At the r²SCAN level, SrOs2Al2B (P4/mmm, #123) shows a cell volume per atom of 17 Å^3/atom.
At the r²SCAN level, CeNi3Al6 (P6/mmm, #191) shows a cell volume per atom of 15 Å^3/atom.
At the r²SCAN level, Be2CoO3 (Cc) shows a cell volume per atom of 8 Å^3/atom.
At the r²SCAN level, BaCoF6 (R-3m, #166) shows a cell volume per atom of 14 Å^3/atom.